{"compound": "PdGa2", "space_group": "Fm-3m", "method": "r²SCAN", "interband contribution to ε2 at 3 eV": 16, "interband contribution to ε2 at 5 eV": 3.8}